ZrPtIn in F-43m, Ni_Pt center, 1 in 8 by BEEF-vdW → substitution energy 1.1 eV
TiMo3Al12 in Cm, Nb substituting for Mo (site 1 of 3), 1 in 6 by PET-OMat-S (machine-learned potential) → substitution energy -0.2 eV
MoSeTe in Imm2, Bi_Se center (site 2 of 2), 1 in 8 by HSE06 (remark: doubtful: it includes the strain energy of another functional's geometry) → substitution energy 2.2 eV
PbSnRu2O6 in R3, Cr_Ru center (site 1 of 2), 1 in 6 by vdW-DF-cx (remark: doubtful: it includes the strain energy of another functional's geometry) → substitution energy -2.0 eV
Ta2WMoSe8 in P3m1, I_Se center (site 1 of 8), 1 in 24 by rVV10 → substitution energy 0.0 eV
Fr2TlRhF6 in Fm-3m, Pb substituting for Tl, 1 in 4 by vdW-DF2 (remark: doubtful: it includes the strain energy of another functional's geometry) → substitution energy 0.4 eV
Ru2Si in Pnma, Ag_Si center, 1 in 8 by GAM (remark: doubtful: it includes the strain energy of another functional's geometry) → substitution energy 5.5 eV
Cu2ZnGeTe4 in I-42m, Ag_Cu center, 1 in 8 by PBEsol → substitution energy 0.2 eV
C in R-3m, Si_C center (site 1 of 2), 1 in 64 by HSE06 (remark: doubtful: it includes the strain energy of another functional's geometry) → substitution energy 4.3 eV
InSiTe3 in P-31m, Cd_In center, 1 in 6 by HSE06+D3(BJ) (remark: doubtful: it includes the strain energy of another functional's geometry) → substitution energy 0.8 eV
In2Ga3Al3Sb8 in P1, Te_Sb center (site 6 of 8), 1 in 16 by HSE06 (remark: doubtful: it includes the strain energy of another functional's geometry) → substitution energy 0.4 eV
In3S4 in I41/amd, Na substituting for In (6-fold site), 1 in 12 by PBEsol → substitution energy -1.9 eV
FeIr5 in P4/mmm, Al_Fe center, 1 in 8 by MACE-MPA-0 (machine-learned potential) → substitution energy -1.3 eV
Ag4Zn in C2/m, Cu_Ag center, 1 in 24 by WC (remark: doubtful: it includes the strain energy of another functional's geometry) → substitution energy 0.3 eV
ordered In0.2Ga0.8N in Cm, Al_Ga center (site 3 of 4), 1 in 12 by HSE06 (remark: doubtful: it includes the strain energy of another functional's geometry) → substitution energy -1.9 eV
GeGa2O4 in Ama2, Sn_Ga center, 1 in 12 by SOGGA (remark: doubtful: it includes the strain energy of another functional's geometry) → substitution energy 2.2 eV
Ca2Zn2In in P4/mbm, Ag_In center, 1 in 6 by HSE06 (remark: doubtful: it includes the strain energy of another functional's geometry) → substitution energy 0.6 eV
ordered Cd0.625Zn0.375S in P3m1, Ag_Cd center (site 2 of 5), 1 in 15 by r2SCAN → substitution energy 2.2 eV
CsRb2IrO4 in I-4m2, F_O center, 1 in 16 by SevenNet-0 (machine-learned potential) → substitution energy -2.0 eV
CuZnAs in Cmc21, S_As center, 1 in 8 by r2SCAN+D3(BJ)-ATM → substitution energy 0.1 eV
Al6P2As3Sb in Pm, Si_P center (site 2 of 2), 1 in 8 by r2SCAN → substitution energy 2.6 eV
Nb5Se4 in I4/m, Mo_Nb center (7-fold site), 1 in 15 by LDA (remark: doubtful: it includes the strain energy of another functional's geometry) → substitution energy 1.1 eV
YCo2Ge2 in Cmme, Al_Co center (5-fold site), 1 in 12 by r2SCAN → substitution energy 0.4 eV
BiTaO4 in P-1, Pt_Bi center (site 2 of 2), 1 in 4 by LDA (remark: doubtful: it includes the strain energy of another functional's geometry) → substitution energy 4.3 eV